{"formula": "bare (100) surface of MgO", "case": "ordered monolayer of the amine C6H7N (R-NH2 → RNH2*, R = phenyl), molecules packed at 3.25 per nm², 2 to a cell", "xc": "r2SCAN+rVV10 on rev-vdW-DF2 geometries", "remark": "this kind of calculation missed its lab check; such changes were mostly too negative", "vacuum level shift ΔE_vac on coating, excluding band bending [eV]": -0.60}